r2SCAN on HSE06 geometries predicts that the C$_{\mathrm{O}}$–Si$_{\mathrm{Zr}}$ center in monoclinic ZrO$_{2}$ (charge +3, spin 1/2, on the O site with 3 Zr at a mean 2.09 Å, about C1 symmetry, nucleus: Zr with 6 O at 2.02 to 2.26 Å and 1 C at 2.73 Å, 2.73 Å from the atom with the most spin) (remark: the isotropic part is numerically unsure by about 3 MHz; the isotropic part lacks core polarization; in a test radical the isotropic part was over 25% off the all-electron value) has an isotropic ⁹¹Zr hyperfine coupling a of 14.3 MHz.
r2SCAN on HSE06 geometries predicts that Rh$_{\mathrm{Hf}}$ in hafnium zirconium oxide HfZrO$_{4}$ (space group Pc, #7) (polar orthorhombic phase, Hf and Zr in alternate (001) planes, charge 0, spin 1/2, about C1 symmetry, nucleus: Zr with 7 O at 2.08 to 2.30 Å, 3.65 Å from the atom with the most spin) (remark: hardly checked against measurements for such a metal; the isotropic part is numerically unsure by about 3 MHz; the isotropic part lacks core polarization; in a test radical the isotropic part was over 25% off the all-electron value) has an isotropic ⁹¹Zr hyperfine coupling a of -6.43 MHz.